DFT results

The (110) surface of Ti5Rh4Pt (P4/mmm) (6.1 Å film) was studied in PBEsol, where its density of states within about 0.2 eV of the Fermi level equals 0.973 states/eV per atom.

A (100)-oriented surface of CaGa2Al2 intermetallic (P4/nmm, #129) (8.6 Å thick) was studied in PBEsol, where its density of states within about 0.2 eV of the Fermi level equals 0.397 states/eV per atom.